DFT results

Crystal, Symmetry, Case, Functional, Remark, Result
monoclinic As2P, No. 12, -, r2SCAN with spin–orbit coupling, "The undoped crystal's own electrons and holes change the coefficient by 10 μV/K or more up to 10¹⁸ per cm³ at 900 K, and the second set's often at heavier doping and lower temperature too. Those values hang on the gap, and on giving electrons and holes the same relaxation time. r2SCAN usually makes a gap too narrow. HSE06 gives these bands a gap of 1.47 eV", "S (undoped, τ ∝ 1/DOS, 600 K) -512 μV K⁻¹; S (undoped, τ ∝ 1/DOS, 900 K) -333 μV K⁻¹"
cubic barium neodymium niobate (Ba2NdNbO6), No. 225, valence-band holes, HSE06, -, (S²σ/τ)_max at room temperature 34 ×10¹⁰ W/(m K² s); (S²σ/τ)_max at T = 600 K 67 ×10¹⁰ W/(m K² s); (S²σ/τ)_max at T = 900 K 94 ×10¹⁰ W/(m K² s)
cubic Co2FeSi, No. 225, "Co 2p, reference: CoTe2, in space group 164", r2SCAN, -, binding energy relative to the Fermi level 779.03 eV; binding energy shift ΔE_B 0.97 eV; initial-state contribution to the binding energy shift 1.05 eV; final-state part of the XPS binding energy shift -0.08 eV
monoclinic Ca2CoO6Zr, No. 14, -, r2SCAN+U and PBEsol+U, -, centre of the most intense infrared absorption band 549 cm⁻¹; integrated intensity of the strongest infrared absorption band 2023 km/mol; total infrared intensity 13648 km/mol; highest LO frequency of the IR-active modes 703 cm⁻¹